PBE run on orthorhombic LaFeO3 (No. 62) finished: D_calc = 6.51 g/cm^3, energy relative to competing phases = -21 meV atom⁻¹, cohesive energy = 6.10 eV per atom; vs experiment: density 6.63 g/cm³ (orthorhombic)
r2SCAN+rVV10 run on Th(PO4)Br (P21/c) finished: D_calc = 6.03 g/cm^3, cohesive energy = 6.28 eV per atom
r2SCAN run on MnSbO4 (I41md) finished: D_calc = 6.05 g/cm^3, cohesive energy = 4.64 eV per atom, N(EF) = 0.12 per eV per atom
r2SCAN run on HgCdP4N8 (P-4) finished: D_calc = 5.53 g/cm^3, energy relative to competing phases = -15 meV atom⁻¹, cohesive energy = 4.16 eV per atom
r2SCAN+U run on PbMn2O4 (No. 40) finished: D_calc = 7.20 g/cm^3, energy relative to competing phases = 64 meV atom⁻¹
r2SCAN run on InTi6S8 (No. 174) finished: D_calc = 4.11 g/cm^3, energy relative to competing phases = 8 meV atom⁻¹, cohesive energy = 5.15 eV per atom, N(EF) = 0.36 per eV per atom
r2SCAN run on LaOsSbO (P4/nmm) finished: D_calc = 9.62 g/cm^3, energy relative to competing phases = 193 meV atom⁻¹, cohesive energy = 6.03 eV per atom, N(EF) = 0.31 per eV per atom
r2SCAN+rVV10 run on MoP3S2 (P2/m) finished: D_calc = 3.47 g/cm^3, energy relative to competing phases = 53 meV atom⁻¹, cohesive energy = 4.24 eV per atom
r2SCAN run on K2CaBeP2 (No. 72) finished: D_calc = 2.09 g/cm^3, energy relative to competing phases = 134 meV atom⁻¹, cohesive energy = 3.04 eV per atom
r2SCAN+rVV10 run on Sr4Bi2O (No. 139) finished: D_calc = 5.97 g/cm^3, energy relative to competing phases = -72 meV atom⁻¹, cohesive energy = 3.98 eV per atom
r2SCAN run on olivine-type BeAl2O4 finished: D_calc = 3.71 g/cm^3, energy relative to competing phases = -16 meV atom⁻¹, cohesive energy = 6.42 eV per atom; vs experiment: density 3.72 g/cm³ (chrysoberyl)
r2SCAN run on SrTiGeO5 (C2/c) finished: D_calc = 4.69 g/cm^3, energy relative to competing phases = -19 meV atom⁻¹, cohesive energy = 5.93 eV per atom
r2SCAN run on TlMgI3 (Pm-3m) finished: D_calc = 5.28 g/cm^3, energy relative to competing phases = 111 meV atom⁻¹, cohesive energy = 2.44 eV per atom
r2SCAN run on ZnHfNb2O8 (No. 3) finished: D_calc = 6.66 g/cm^3, energy relative to competing phases = 12 meV atom⁻¹, cohesive energy = 6.54 eV per atom
r2SCAN run on NaMn2HO2 (No. 9) finished: D_calc = 3.59 g/cm^3, energy relative to competing phases = 32 meV atom⁻¹, cohesive energy = 3.96 eV per atom
r2SCAN+D4 run on Bi3AlO6 (No. 146) finished: D_calc = 8.91 g/cm^3, energy relative to competing phases = 163 meV atom⁻¹
r2SCAN run on Mg2Cu2SbP (No. 26) finished: D_calc = 5.30 g/cm^3, energy relative to competing phases = 81 meV atom⁻¹, cohesive energy = 3.20 eV per atom, N(EF) = 0.05 per eV per atom
r2SCAN run on Zn3Se3·8H2O (No. 4) finished: D_calc = 2.83 g/cm^3, energy relative to competing phases = 23 meV atom⁻¹, cohesive energy = 3.39 eV per atom
r2SCAN+rVV10 run on LiBaAs7 (No. 40) finished: D_calc = 4.47 g/cm^3, energy relative to competing phases = 55 meV atom⁻¹, cohesive energy = 3.24 eV per atom
r2SCAN+rVV10 run on K2LiGaAs2 (No. 59) finished: D_calc = 3.20 g/cm^3, energy relative to competing phases = 86 meV atom⁻¹, cohesive energy = 2.74 eV per atom
PBE run on Rh2Te3 (No. 60) finished: D_calc = 8.60 g/cm^3, energy relative to competing phases = 5 meV atom⁻¹, cohesive energy = 4.12 eV per atom, N(EF) = 0.33 per eV per atom
r2SCAN run on Mg2PtAu3 (No. 123) finished: D_calc = 13.76 g/cm^3, energy relative to competing phases = 71 meV atom⁻¹, cohesive energy = 3.73 eV per atom, N(EF) = 0.32 per eV per atom
r2SCAN run on Sr2MgIrO6 (No. 87) finished: D_calc = 6.62 g/cm^3, energy relative to competing phases = -74 meV atom⁻¹, cohesive energy = 5.27 eV per atom
r2SCAN run on Sr3Ho4O9 (No. 155) finished: D_calc = 6.97 g/cm^3, energy relative to competing phases = 76 meV atom⁻¹